compound; space group; theory; remark; net magnetization [μ_B/atom]
HfCr4C5; P63/mmc; r²SCAN; -; 0.0
CaCuZnMnSe4; R3m; r²SCAN; the magnetic order is undecided; 0.2
Tl2Nb3Br9; C2/m; HSEsol; -; 0.0
TaVGe2; P21; r²SCAN; the magnetic order is undecided; 0.0
Zn3Bi; P-3; r2SCAN+rVV10; -; 0.0
CaAl2HfO6; Pbcn; r²SCAN; -; 0.0
Li2BeF4; Fd-3m; r2SCAN+rVV10; -; 0.0
V2Mn3Ge; P-3m1; r²SCAN; -; 0.8
CsBi2VO6; Pca21; r2SCAN+rVV10; -; 0.0
Ba2LuO5; P2/c; r²SCAN; the magnetic order is undecided; 0.1
tetragonal Nb4N3; -; r²SCAN; -; 0.0
Na2Pa2Ta2O11; C2/c; r2SCANh; -; 0.0
Ba2PdMoTe4; P42/mcm; r²SCAN; -; 0.3
Y2Fe3RhGe4; P-4m2; r²SCAN; -; 0.9
ZrNO4; P21; r2SCAN+rVV10; -; 0.0
Sr2C; Fm-3m; r²SCAN; -; 0.0